First-principles data

Q: What does DFT (LDA) give for rock salt indium mononitride (space group Fm-3m, cubic) (+0.75% (001) biaxial strain) (remark: doubtful)?
A: The N(E) within ~0.2 eV of EF is 0.016 states/eV per atom.

Task: estimate the r2SCAN+rVV10 result for tetragonal Ca2Rb3Cl7 (space group I4/mmm, tetragonal).
Answer: mh* (harmonic average over directions) 2.127 mₑ